Zr0.5Ti0.33Bi0.17O1.915 glass by r²SCAN+rVV10 (remark: a learned potential made the glass; this method failed its lab check; its conductivities tend to be low) -> Allen-Feldman thermal conductivity (600 K) 1.09 W/(m K)
amorphous Si93Al7 oxynitride with 35% N by r²SCAN+rVV10 (remark: a learned potential made the glass; this method failed its lab check; its conductivities tend to be low) -> Allen-Feldman thermal conductivity (100 K) 0.443 W/(m K), Allen-Feldman thermal conductivity (150 K) 0.668 W/(m K), Allen-Feldman thermal conductivity (200 K) 0.833 W/(m K), Allen-Feldman thermal conductivity (250 K) 0.956 W/(m K), Allen-Feldman thermal conductivity (400 K) 1.18 W/(m K), Allen-Feldman thermal conductivity (500 K) 1.26 W/(m K)
hafnium lanthanum oxynitride glass (La/(Hf+La) = 0.3, N/(N+O) = 0.31) by r²SCAN+rVV10 (remark: a learned potential made the glass; this method failed its lab check; its conductivities tend to be low) -> Allen-Feldman thermal conductivity (100 K) 0.405 W/(m K), Allen-Feldman thermal conductivity (150 K) 0.539 W/(m K), Allen-Feldman thermal conductivity (200 K) 0.639 W/(m K), Allen-Feldman thermal conductivity (250 K) 0.709 W/(m K), Allen-Feldman thermal conductivity (400 K) 0.820 W/(m K), Allen-Feldman thermal conductivity (500 K) 0.854 W/(m K)
Sn0.44Si0.29Zn0.15In0.12O1.79 glass by r²SCAN+rVV10 (remark: a learned potential made the glass; this method failed its lab check; its conductivities tend to be low) -> Allen-Feldman thermal conductivity (600 K) 0.792 W/(m K)